- NH4H2PO2 in Cmme: r²SCAN+rVV10 a-axis electron effective mass 0.35 m0, b-axis electron effective mass 2.6 m0, electron m* (∥ c) 3.5 m0